{"compound": "individual Ta atom on an uncovered GaN(10-10) substrate", "method": "HSE06//r2SCAN+rVV10", "remark": "the same calculation in r2SCAN+rVV10 missed its lab check on barriers; the adatom is metastable, as it's lower once it enters or rearranges the surface; it may sink or react before it hops; assumes that the spin changes freely along the path", "adatom migration barrier for hopping in the most favourable direction [eV]": 1.728, "hopping barrier in the direction with the second-lowest diffusion barrier [eV]": 4.262}
{"compound": "Au/Fe(100) (single adatom)", "method": "RPBE", "remark": "the same calculation in r2SCAN+rVV10 missed its lab check on barriers", "adatom migration barrier for hopping in the most favourable direction [eV]": 0.450, "exchange diffusion barrier with a surface atom [eV]": 0.832}
{"compound": "single Ag adatom on W(110) with both in-plane lattice constants reduced by 3%", "method": "RPBE", "remark": "not checked against measurements", "adatom migration barrier for hopping in the most favourable direction [eV]": 0.154}
{"compound": "isolated Zn adatom on single-layer MoSe2", "method": "r2SCAN+rVV10", "remark": "this method missed its lab check on barriers", "adatom migration barrier for hopping in the most favourable direction [eV]": 0.024}
{"compound": "Na/β-Mo2N(001) (single adatom, clean surface)", "method": "RPBE", "remark": "the same calculation in r2SCAN+rVV10 missed its lab check on barriers", "adatom migration barrier for hopping in the most favourable direction [eV]": 0.125}
{"compound": "single Ag adatom on Au(111) with both in-plane lattice constants reduced by 3%", "method": "r2SCAN+rVV10", "remark": "not checked against measurements", "adatom migration barrier for hopping in the most favourable direction [eV]": 0.038}
{"compound": "W monomer on Ru(0001) with a quarter of the first-layer atoms replaced by Ga", "method": "PBEsol", "remark": "not checked against measurements; the added element's arrangement is assumed", "adatom migration barrier for hopping in the most favourable direction [eV]": 1.422}
{"compound": "Mg/Hf(0001) (single adatom)", "method": "r2SCAN+rVV10", "remark": "this method missed its lab check on barriers; the slab's magnetism may be an artefact", "adatom migration barrier for hopping in the most favourable direction [eV]": 0.150}
{"compound": "a single N adatom on Rh(100)", "method": "r2SCAN+rVV10", "remark": "this method missed its lab check on barriers; the program warned about an electronic state", "adatom migration barrier for hopping in the most favourable direction [eV]": 0.608}
{"compound": "Hf/Ti(0001) (single adatom)", "method": "RPBE", "remark": "the same calculation in r2SCAN+rVV10 missed its lab check on barriers", "adatom migration barrier for hopping in the most favourable direction [eV]": 0.028}
{"compound": "Bi/Cu(110) (single adatom)", "method": "PBEsol", "remark": "the same calculation in r2SCAN+rVV10 missed its lab check on barriers", "adatom migration barrier for hopping in the most favourable direction [eV]": 0.284, "hopping barrier in the direction with the second-lowest diffusion barrier [eV]": 1.390}
{"compound": "a single W adatom on Ta(110) with Bi in a quarter of its top layer", "method": "r2SCAN+rVV10", "remark": "not checked against measurements; a lower site may have been missed; the adatom is metastable, as it's lower once it enters or rearranges the surface; it may sink or react before it hops; probably depends on the cell's size; the added element's arrangement is assumed", "adatom migration barrier for hopping in the most favourable direction [eV]": 1.078, "exchange diffusion barrier with a surface atom [eV]": 0.217}
{"compound": "Ga/Co(0001) (single adatom)", "method": "r2SCAN+rVV10", "remark": "this method missed its lab check on barriers", "adatom migration barrier for hopping in the most favourable direction [eV]": 0.149}
{"compound": "a single H adatom on Zr(0001)", "method": "r2SCAN+rVV10", "remark": "this method missed its lab check on barriers; the slab's magnetism may be an artefact", "adatom migration barrier for hopping in the most favourable direction [eV]": 0.312}
{"compound": "isolated Co adatom on Cl-terminated Si(100)-(2×1) (one Cl per dimer atom)", "method": "PBEsol", "remark": "the same calculation in r2SCAN+rVV10 missed its lab check on barriers; it lies within the top layers, so is no ordinary adatom; the saddle lies beneath the surface; functionals disagree on its spin", "adatom migration barrier for hopping in the most favourable direction [eV]": 1.345}
{"compound": "lone Zr adatom on the dehydroxylated, siloxane-reconstructed α-quartz SiO2(0001) surface", "method": "PBEsol", "remark": "the same calculation in r2SCAN+rVV10 missed its lab check on barriers", "adatom migration barrier for hopping in the most favourable direction [eV]": 0.185, "hopping barrier in the direction with the second-lowest diffusion barrier [eV]": 0.208}
{"compound": "Zn_1 on bare monoclinic HfO2(-111)", "method": "r2SCAN+rVV10", "remark": "this method missed its lab check on barriers; a lower route may have been missed", "adatom migration barrier for hopping in the most favourable direction [eV]": 0.317, "hopping barrier in the direction with the second-lowest diffusion barrier [eV]": 0.330}
{"compound": "isolated Mg adatom on clean wurtzite ZnO(10-10)", "method": "HSE06//r2SCAN+rVV10", "remark": "the same calculation in r2SCAN+rVV10 missed its lab check on barriers; the adatom is metastable, as it's lower once it enters or rearranges the surface", "adatom migration barrier for hopping in the most favourable direction [eV]": 0.120, "hopping barrier in the direction with the second-lowest diffusion barrier [eV]": 1.144}